First-principles data

| compound | symmetry | theory | remark | magnetization M [μB/atom] |
|---|---|---|---|---|
| Au12Pt46V5 | C2/m | LDA | - | 0.00 |
| Ba2KPt8 | P3m1 | r²SCAN | - | 0.00 |
| CsF2NbO5W | Pmn2_1 | r²SCAN+rVV10 | - | 0.00 |
| ordered Ba0.5Sr0.5Cu | Pmmn | r²SCAN | - | 0.00 |
| In4Se3 | P-3m1 | r²SCAN+D4 | - | 0.00 |
| ZnO2 | Pa-3 | r²SCAN | - | 0.00 |
| Ba3O9Tb4 | R32 | r²SCAN | 4f moments left out | 0.00 |
| Ir11La4 | P-3m1 | revTPSS | - | 0.00 |